Simulation summary

formula & symmetry & theory & remark & result \\
\hline
RhPd2Pt & P63/mmc & r2SCAN & - & atomic volume 14.8 A^3/atom \\
Ge$_{2}$LaPdZn & I$\bar{4}$m2 & r2SCAN & - & bandwidth of hyperbolic dispersion 0.01 eV; ⟨ε$_{2}$^inter⟩ (800–2500 nm) 27 \\
CoIn$_{2}$IrLa$_{6}$ & I4/mmm & r2SCAN & - & absolute value of eQV_zz/h at the indium nucleus 18.6 MHz; frequency of the uppermost In NQR line 3.10 MHz \\
As$_{2}$Nb$_{5}$Si & I4/mcm & r2SCAN & metallic, and in good metals electrons carry most of the heat & bulk/shear modulus ratio 1.92; longitudinal acoustic velocity 6.40 km/s; shear sound velocity 3.55 km/s; average speed of sound 3.95 km/s; θ$_{D}$ 465 K; amorphous limit of the lattice thermal conductivity 1.2 W m⁻¹ K⁻¹ \\
AcCmV$_{2}$O$_{8}$ & I$\bar{4}$m2 & r²SCAN shifted to the HSE06 gap & - & ordinary refractive index at 589 nm 2.00; refractive index along the c axis at 589 nm 2.16 \\
H$_{2}$Mn$_{2}$O$_{6}$S & C2/c & r²SCAN+U & - & bulk/shear modulus ratio 2.40; longitudinal acoustic velocity 6.03 km/s; shear sound velocity 3.12 km/s; average speed of sound 3.50 km/s; θ$_{D}$ 473 K; amorphous limit of the lattice thermal conductivity 1.4 W m⁻¹ K⁻¹ \\
Nb$_{3}$SSe$_{3}$ & P6$_{3}$/m & r2SCAN & - & bare intraband plasma frequency ħω_p 1.83 eV; lowest principal unscreened plasma frequency 0.86 eV; energy of the lowest-lying plasmon 20.93 eV; solar absorptivity of the opaque material 58 %; light transmittance τ$_{v}$ of a 10 nm layer 30 %; bandwidth of hyperbolic dispersion 0.12 eV \\
BiIrO$_{6}$Rh & P4$_{2}$nm & r2SCAN & - & Bi 6s PDOS per atom integrated over occupied states 1.4; normalized first moment of the occupied Bi 6s projected density of states about E$_{F}$ -9.13 eV; Bi 6p PDOS per atom integrated over occupied states 1.1; normalized first moment of the occupied Bi 6p projected density of states about E$_{F}$ -5.73 eV; Rh 4d PDOS per atom integrated over occupied states 7.1; normalized first moment of the occupied Rh 4d projected density of states about E$_{F}$ -3.02 eV \\
HgGa2SeS3 & P1 & HSE06 & - & calculated band-gap energy 2.38 eV \\
C$_{2}$LiNa$_{5}$Ni$_{2}$O$_{14}$P$_{2}$ & Pm & HSE06 & - & calculated E$_{g}$ (direct) 5.37 eV \\
BCl$_{6}$Cu$_{2}$ & Ibam & r²SCAN+U+rVV10 & - & atomic volume 23.2 A^3/atom \\
F$_{8}$KZr$_{2}$ & C2/m & r2SCAN & - & ρ × λ (worst axis) 522 ×10⁻¹⁶ Ω m²; spin polarization of the current 100 % \\
AlPb$_{2}$Zr$_{5}$ & I4/mcm & r2SCAN & - & ρ × λ (worst axis) 32.9 ×10⁻¹⁶ Ω m²; spin polarization of the current 9 % \\
monoclinic CeCl2F4 & P2/m & r²SCAN+rVV10 & - & Cl–Cl nearest-neighbor distance 1.99 Å; shortest Ce–F bond length 2.27 Å \\
Mn2Al & Cmcm & r²SCAN + SOC & - & total spin magnetisation (μ₀M_spin) 0.11 T \\
CaGeRh$_{3}$Sn & P$\bar{6}$m2 & r2SCAN & - & principal component of the electric field gradient at the tin site -14.3 ×10²¹ V/m²; EFG asymmetry (Sn) 0.00; principal component of the electric field gradient at the germanium site -10.3 ×10²¹ V/m²; EFG asymmetry (Ge) 0.00; absolute value of eQV_zz/h at the germanium nucleus 48.8 MHz; frequency of the uppermost Ge NQR line 8.13 MHz \\
C$_{6}$H$_{16}$FeN$_{2}$O$_{6}$P$_{2}$ & P$\bar{1}$ & r²SCAN+rVV10 & - & C 2p PDOS per atom integrated over occupied states 3.0; centroid of the occupied C 2p PDOS (E$_{VBM}$ = 0) -6.26 eV; P 3p PDOS per atom integrated over occupied states 2.6; centroid of the occupied P 3p PDOS (E$_{VBM}$ = 0) -4.16 eV; O 2p PDOS per atom integrated over occupied states 4.4; centroid of the occupied O 2p PDOS (E$_{VBM}$ = 0) -5.47 eV \\
hexagonal BaO$_{3}$Tc & - & r2SCAN & - & effective mass of electrons 2.10 mₑ \\
C$_{6}$H$_{2}$N$_{2}$S$_{2}$ & P$\bar{1}$ & r²SCAN+rVV10 & - & modulus of rigidity 7.0 GPa; elastic modulus 18.0 GPa; lateral contraction ratio ν 0.30; density ρ 1.72 g/cm3; B 13.6 GPa; universal anisotropy 3.9 \\
TiRh5In4 & P4/mmm & r2SCAN & - & modulus of rigidity 51.9 GPa; elastic modulus 142 GPa; lateral contraction ratio ν 0.37; density ρ 10.5 g/cm3; B 175 GPa; universal anisotropy 3.0 \\
CrMg$_{2}$Pd$_{8}$ & C2/m & r2SCAN & - & ΔH$_{f}$ -0.36 eV atom⁻¹ \\
AlLa$_{2}$Rh$_{4}$Si$_{3}$ & P$\bar{4}$m2 & r2SCAN & - & bandwidth of hyperbolic dispersion 0.00 eV; ⟨ε$_{2}$^inter⟩ (800–2500 nm) 40 \\
La2NiPt3Sn4 & P-4m2 & r2SCAN & - & ΔH$_{f}$ -0.88 eV atom⁻¹ \\
C$_{10}$H$_{8}$CoN$_{2}$O$_{6}$V$_{2}$ & P$\bar{1}$ & r²SCAN+rVV10 & - & modulus of rigidity 11.4 GPa; elastic modulus 29.9 GPa; lateral contraction ratio ν 0.31; density ρ 2.16 g/cm3; B 20.3 GPa; universal anisotropy 8.1 \\